{"formula": "V_O near the a-ZrO2/a-Al2O3 interface", "case": "site with 2 Al and 1 Zr neighbors in amorphous Al2O3, 0.9 Å away from interface 1", "xc": "DFT-HSE06", "remark": "one site in one model; a metastable level; includes a wider rearrangement of the stack; not converged with the cell's size; this method missed its lab check", "transition level above valence band of amorphous ZrO2 (+1/0) [eV]": 3.66, "transition level below conduction band of amorphous ZrO2 (+1/0) [eV]": 1.40, "transition level above valence band of amorphous Al2O3 (+1/0) [eV]": 3.68, "transition level below conduction band of amorphous Al2O3 (+1/0) [eV]": 1.76}